{"formula": "orthorhombic Al2CuTi(1 0 0) surface", "sg": "Imm2", "case": "6.8 Å film", "xc": "PBE", "electron work function [eV]": 3.89}